First-principles data

With DFT (PBE), we obtain for Ta6Ni6C (Fd-3m) an energy of formation of -0.36 eV/atom.
With optB88-vdW, we obtain for ScPd5 (F-43m) (remark: doubtful: it includes the strain energy of another functional's geometry) an energy of formation of -0.44 eV/atom.
With DFT (PBE), we obtain for V6Pd7Ga16 (Fm-3m) an energy of formation of -0.30 eV/atom.
Calculations on Ca4LaCo5 (P2_1/m) with DFT (PBE) yield an energy of formation of 0.09 eV/atom.
Calculations on WSTe (P-6m2) with TPSS (remark: doubtful: it includes the strain energy of another functional's geometry) yield an energy of formation of -0.33 eV/atom.
Calculations on SnGe5C2 (P3m1) with rev-vdW-DF2 yield an energy of formation of 0.42 eV/atom.
With PBE+D3(BJ), we obtain for SnMo2ReS8 (P3m1) an energy of formation of -0.60 eV/atom.
Calculations on TiMoAl4 (Amm2) with DFT (PBEsol) yield an energy of formation of -0.29 eV/atom.
With SevenNet-0 (machine-learned potential), we obtain for Nb6CN2 (P312) an energy of formation of -0.74 eV/atom.
With DFT (PBE), we obtain for Sn2ZnS3 (P3m1) an energy of formation of -0.43 eV/atom.
Calculations on Rh2ZnGe3 (Fmm2) with LAK (remark: doubtful: it includes the strain energy of another functional's geometry) yield an energy of formation of -0.18 eV/atom.
With DFT (PBE), we obtain for TaNb2P3 (Immm) an energy of formation of -0.58 eV/atom.
With DFT (PBE), we obtain for HgZn3Se2Te2 (P3m1) an energy of formation of -0.42 eV/atom.
With DFT (PBEsol), we obtain for Pb2SbVO6 (Pmm2) an energy of formation of -1.60 eV/atom.
With DFT (PBEsol), we obtain for MnCoNi2 (C2/m) (remark: doubtful: it includes the strain energy of another functional's geometry) an energy of formation of 0.08 eV/atom.
Calculations on Zr2Cd (I4/mmm) with DFT-LDA (remark: doubtful: it includes the strain energy of another functional's geometry) yield an energy of formation of -0.16 eV/atom.
With DFT-LDA, we obtain for La2Pt2GaAs (Imm2) (remark: doubtful: it includes the strain energy of another functional's geometry) an energy of formation of -1.13 eV/atom.
With MACE-MPA-0 (machine-learned potential), we obtain for SnC3O8 (C2) an energy of formation of -1.15 eV/atom.
With LAK, we obtain for Ca2ZrTiO6 (P4/mmm) (remark: doubtful: it includes the strain energy of another functional's geometry) an energy of formation of -3.41 eV/atom.
Calculations on Li2SbNbO6 (P4/m) with DFT (PBEsol) yield an energy of formation of -2.05 eV/atom.
With DFT (PBEsol), we obtain for SrBaPb2S6 (I-42m) an energy of formation of -0.94 eV/atom.
Calculations on LiZr2NiIn (Cmmm) with DFT (PBE) yield an energy of formation of -0.23 eV/atom.
With rev-vdW-DF2, we obtain for NbWSe2Te2 (P-6m2) an energy of formation of -0.47 eV/atom.
Calculations on WReTe4 (P-6m2) with rSCAN (remark: doubtful: it includes the strain energy of another functional's geometry) yield an energy of formation of 0.03 eV/atom.
Calculations on ZnMn2Se4 (Fd-3m) with DFT (PBE) yield an energy of formation of -0.50 eV/atom.
Calculations on Si2SbAsTe5 (P3m1) (P3m1 configuration, 30% heteroatomic pairs) with rev-vdW-DF2 yield an energy of formation of 0.04 eV/atom.
With SevenNet-l3i5 (machine-learned potential), we obtain for Cd2HfZrO6 (P4/mmm) an energy of formation of -2.17 eV/atom.
Calculations on Ti3C2Ta (P6_3/mmc) with LAK (remark: doubtful: it includes the strain energy of another functional's geometry) yield an energy of formation of -0.63 eV/atom.
Calculations on NaSr2SiBr (P4mm) with r2SCAN+D3(BJ) (remark: doubtful: it includes the strain energy of another functional's geometry) yield an energy of formation of -0.81 eV/atom.
With DFT (PBEsol), we obtain for In2GaNAs2 (P3m1) an energy of formation of -0.02 eV/atom.
With DFT (PBE), we obtain for NbZrO4 (P-4m2) an energy of formation of -2.84 eV/atom.
With DFT (PBE), we obtain for SrPd2Ge2 (I4/mmm) an energy of formation of -0.70 eV/atom.